DFT results

compound  symmetry  system  method  remark  result
HgTe (mercuric telluride)  P3221, trigonal  -  r²SCAN+rVV10 and r²SCAN  signs depend on the cell's orientation  d11 39.0 pC/N; d14 -81.9 pC/N
berlinite-type gallium orthophosphate  -  -  r²SCAN  -  heat capacity per unit mass at constant volume and 298 K 0.579 J/(g K)
Ba2MgP2  Cmc21, orthorhombic  -  HSE06+SOC  -  intrinsic σ/τ along the a axis at 900 K 0.00062 ×10¹⁸ per Ω m s; intrinsic electrical conductivity in the b direction divided by the relaxation time at 900 K 0.00017 ×10¹⁸ per Ω m s; intrinsic electrical conductivity in the c direction divided by the relaxation time at 900 K 0.00024 ×10¹⁸ per Ω m s
RhSF  P3m1  -  r²SCAN+rVV10  -  shortest Rh–S distance 2.23 angstrom; shortest Rh–F distance 2.24 angstrom
LaGaF6  R-3m, rhombohedral  -  r²SCAN  has imaginary modes  minimum phonon frequency (negative if imaginary) -71 cm⁻¹; largest phonon frequency in the Brillouin zone 609 cm⁻¹
BaCdSbF  P4/nmm, tetragonal  p-type carriers  HSE06+SOC  -  Seebeck coefficient (1e+18 cm⁻³ doping, 300 K) 453 μV K⁻¹; Seebeck coefficient (1e+19 cm⁻³ doping, 300 K) 256 μV K⁻¹; Seebeck coefficient (1e+20 cm⁻³ doping, 300 K) 80 μV K⁻¹; Seebeck coefficient (1e+21 cm⁻³ doping, 300 K) 35 μV K⁻¹
Heusler CeCu2In  -  -  r²SCAN  without LO-TO splitting  highest optical phonon frequency at Γ 157 cm⁻¹
Ta3B2  P4/mbm, tetragonal  -  r²SCAN  -  resistivity ρa at T = 300 K 11 μΩ cm; resistivity ρc at T = 300 K 6.7 μΩ cm
NaLiSe  Pnma, orthorhombic  CB electrons  r²SCAN+SOC  -  Seebeck coefficient (1e+18 cm⁻³ doping, 900 K) -466 μV K⁻¹; Seebeck coefficient (1e+19 cm⁻³ doping, 900 K) -272 μV K⁻¹; Seebeck coefficient (1e+20 cm⁻³ doping, 900 K) -107 μV K⁻¹
CaUO4  R-3m  electrons  r²SCAN+SOC  The electrons are so heavy that they may hop rather than move in bands, which the calculation assumes  Seebeck coefficient (1e+18 cm⁻³ doping, 600 K) -861 μV K⁻¹; Seebeck coefficient (1e+19 cm⁻³ doping, 600 K) -663 μV K⁻¹; Seebeck coefficient (1e+20 cm⁻³ doping, 600 K) -464 μV K⁻¹; Seebeck coefficient (1e+21 cm⁻³ doping, 600 K) -265 μV K⁻¹
wolframite-type manganese molybdate  P2/c, monoclinic  -  r²SCAN+U and HSE06  -  vibrational frequency with the highest IR intensity 551 cm⁻¹; IR intensity of the most intense mode 1850 km/mol; total integrated IR intensity 6460 km/mol; frequency of the highest polar LO mode 875 cm⁻¹
Hg2Cd2ZnTe5  I-4m2, tetragonal  -  r²SCAN+rVV10 and r²SCAN  -  elastic modulus c11 68.8 GPa; elastic modulus c12 25.9 GPa; elastic modulus c13 39.0 GPa; elastic modulus c33 57.5 GPa; elastic modulus c44 20.9 GPa; elastic modulus c66 8.9 GPa
Y6MnSn2S14  P3  -  r²SCAN  -  √⟨u²⟩ per Cartesian component for Y at 298 K 0.098 angstrom; √⟨u²⟩ per Cartesian component for Mn at 298 K 0.104 angstrom; √⟨u²⟩ per Cartesian component for Sn at 298 K 0.093 angstrom; √⟨u²⟩ per Cartesian component for S at 298 K 0.096 angstrom
BaNi2P4  Immm  -  r²SCAN  -  relative increase in electrical resistivity with temperature at 300 K 0.41 % per K; volume resistivity at 77 K 2.4 μΩ cm; electrical resistivity ρ at 300 K of a 8 nm wire oriented along the most favourable of the three axes 28 μΩ cm; current-weighted electron mean free path at 300 K 11 nm; Drude momentum relaxation time at 300 K 18 fs; electron thermal conductivity ke at 300 K (WF law) 33 W/m·K
cubic iron diselenide  -  temperature: 600 K  r²SCAN  -  κph 9.9 W/m·K; lattice thermal conductivity κ_pure of isotopically pure material 11 W/m·K; κ_lat (grain size 100 nm) 7.8 W/m·K; lattice thermal diffusivity 3.9 mm²/s; constant-volume heat capacity 2.52 MJ/(m³ K); anharmonic phonon linewidth as a percentage of phonon frequency (weighted by heat capacity) 0.61
C6H8KN5O2  C2/c  -  r²SCAN+rVV10  -  vibrational free energy at 50 K 194 meV per atom; vibrational free energy at 100 K 192 meV per atom; vibrational free energy at 200 K 185 meV per atom; vibrational free energy at 298 K 174 meV per atom; vibrational free energy at 600 K 120 meV per atom; vibrational free energy at 1000 K 9 meV per atom